Computed values

Formula, Space group, Method, Result
NaMnCrF₆ (sodium manganese chromium fluoride), "R3, No. 146", DFT-PBE, formation energy -2.58 eV/atom
Rb₂Lu₂TeS₃, "R3m, No. 160", r²SCAN with spin-orbit coupling, spin splitting at the valence edge in r2SCAN 0.000 meV; Rashba coefficient of the valence edge in r2SCAN 0.00 eV Å; spin splitting at the conduction edge in r2SCAN 0.000 meV; Rashba coefficient of the conduction edge in r2SCAN 0.04 eV Å; valley splitting of the valence edge in r2SCAN 0.000 meV
CsRbSr₂F₆ (cesium rubidium strontium fluoride), "R3, No. 146", hybrid DFT (HSE06), theoretical least direct gap 7.97 eV
Sm3Pd2Sn3, Cmcm, DFT-PBE, density 8.53 g/cm³; states at Fermi level 0.42 per eV per atom